Computed values

Compound	Symmetry	System	Method	Remark	Result
ordered ReSe0.5Te1.5	P-1, no. 2	isolated sheet, layer number N = 1	BEEF-vdW	-	hole mass (harmonic mean over directions) 0.969 m_e
ordered OsSbTe0.25S0.75	P1, no. 1	-	MS-PBEl	-	hole mass (harmonic mean over directions) 0.803 m_e
CaYLuO4	Cmc21, no. 36	-	DFT-r2SCAN	doubtful	hole mass (harmonic mean over directions) 1.431 m_e
α-ZrNCl	-	isolated sheet, layer number N = 1	r2SCAN+D3(BJ)	-	hole mass (harmonic mean over directions) 0.489 m_e
MgSb2F8	C2/m	sheet, 2 layers	PBEsol+D3(BJ)	-	hole mass (harmonic mean over directions) 2.333 m_e
InRhF6	C2/m	-	optB88-vdW	doubtful	hole mass (harmonic mean over directions) 7.684 m_e
ordered MoS1.25Se0.5Te0.25	Pm, no. 6	-	rVV10	-	hole mass (harmonic mean over directions) 0.919 m_e; shear modulus (Hill average) 30.07 GPa; Young's modulus (Hill average) 75.23 GPa; Poisson's ratio (Hill average) 0.251
CdZn3Se2Te2	R3m	-	r2SCAN+D4	-	hole mass (harmonic mean over directions) 0.260 m_e
Sn2PtSe6	R-3, no. 148	-	vdW-DF3-opt2	-	hole mass (harmonic mean over directions) 0.236 m_e
Sr4Mg2BiP3	Cm, no. 8	-	DFT-PBEsol	-	hole mass (harmonic mean over directions) 0.320 m_e; shear modulus (Hill average) 26.12 GPa; Young's modulus (Hill average) 65.14 GPa; highest zone-centre vibration of the computed cell 316.1 cm⁻¹; energy of mixing from Sr2MgBi2 and Sr2MgP2 in the Cmc21 structure 18.73 meV/atom; Poisson's ratio (Hill average) 0.247
Ba2LaFeO6	Fm-3m, no. 225	-	DFT-PBEsol	not the ground state; doubtful	hole mass (harmonic mean over directions) 1.679 m_e
ordered Ba0.5Sr0.5WO4	I-4m2, no. 119	-	HISS+SOC	doubtful	hole mass (harmonic mean over directions) 2.585 m_e
CdHgZnS3	P21, no. 4	-	DFT-r2SCAN	-	hole mass (harmonic mean over directions) 0.337 m_e
CoTeMoO6	P21212, no. 18	isolated sheet, 2-layer slab	r2SCAN+rVV10	not the ground state	hole mass (harmonic mean over directions) 5.867 m_e; largest spin moment on one atom 2.646 μB
WMoS3Se	P2/m	sheet, 1 layer	rVV10	doubtful	hole mass (harmonic mean over directions) 0.534 m_e
KScTi2O6	C2/c, no. 15	-	DFT-PBEsol	-	hole mass (harmonic mean over directions) 2.615 m_e; shear modulus (Hill average) 25.32 GPa; Young's modulus (Hill average) 66.97 GPa; Poisson's ratio (Hill average) 0.322; longitudinal speed of sound in a polycrystal 5.750 km/s
CsKSr2STe2	Cm, no. 8	-	DFT-PBEsol	-	hole mass (harmonic mean over directions) 0.453 m_e; shear modulus (Hill average) 6.00 GPa; Young's modulus (Hill average) 16.19 GPa; highest zone-centre vibration of the computed cell 264.7 cm⁻¹; Poisson's ratio (Hill average) 0.349; longitudinal speed of sound in a polycrystal 2.581 km/s
CuBSTe	I212121, no. 24	-	HSE03+SOC	-	hole mass (harmonic mean over directions) 0.395 m_e; shear modulus (Hill average) 44.07 GPa; Young's modulus (Hill average) 111.9 GPa; highest zone-centre vibration of the computed cell 640.6 cm⁻¹; Poisson's ratio (Hill average) 0.270; longitudinal speed of sound in a polycrystal 5.054 km/s
SrCa4O5	C2/m	-	DFT (LDA)	-	hole mass (harmonic mean over directions) 0.807 m_e
Ba2CaGeTe4	P2/m, no. 10	-	DFT-HSE06	-	hole mass (harmonic mean over directions) 0.484 m_e
CsScCdCl6	P312, no. 149	-	DFT-PBEsol	doubtful	hole mass (harmonic mean over directions) 6.232 m_e
zincblende MgSe	F-43m, no. 216	-	DFT-PBEsol	-	hole mass (harmonic mean over directions) 0.494 m_e
Cs2CuAgO2	Fmmm	-	DFT-r2SCAN	doubtful	hole mass (harmonic mean over directions) 3.328 m_e
ordered Cd0.5Hg0.5Te	P21/c, no. 14	isolated sheet, layer number N = 1	rVV10	-	hole mass (harmonic mean over directions) 0.606 m_e